Formula, Symmetry, System, Theory, net magnetic moment μ [μ_B/atom]
tetragonal Zr3VCN3, No. 123, at the lattice parameters of Zr3HfCN3, DFT-LDA, 0.1
orthorhombic MnTe2 (manganese ditelluride), No. 64, -, HSE06 hybrid DFT, 1.1